Simulation summary

cubic Sc<sub>3</sub>InN<sub>4</sub> (No. 221) was studied in hybrid DFT (HSE06), where its calculated maximum gap around the Fermi energy equals 1.393 eV and its calculated energy of the lowest unoccupied state relative to the highest occupied state equals 1.393 eV.
rhombohedral CsRb<sub>2</sub>BiF<sub>6</sub> (No. 146) was studied in hybrid DFT (HSE06), where its calculated maximum gap around the Fermi energy equals 6.201 eV and its calculated energy of the lowest unoccupied state relative to the highest occupied state equals 6.201 eV.